Simulation summary

Crystal; Case; Method; Remark; E_ads − E_ads(clean surface), positive if weaker [eV]
RhCl3 on Si-terminated MnP-type RhSi(011) (cell axes b < a < c) pre-covered with 8.2 I/nm²; A = 1.58 nm²; r2SCAN+rVV10//rev-vdW-DF2; "the same calculation in rev-vdW-DF2 missed its lab check on clean surfaces; the layer rearranges into a higher form than its reference, and a lower one may exist; an adsorbed state may be short-lived; it may split as it lands"; 2.44